formula & case & method & remark & common logarithm of the rate coefficient in s⁻¹ for reaction from the adsorbed state at T = 400 °C \\
\hline
α-cristobalite SiO2(101) with 4.9 NH2 per nm² & reaction N-H* + GaMe3 → N-GaMe2* + CH4 (first ligand exchange), 1.63 nm² cell & transition-state theory on HSE06-D3(BJ)//r²SCAN+rVV10 & r2SCAN+rVV10 missed its lab check on barriers; the surface is metastable, as it has a lower form & 2.6 \\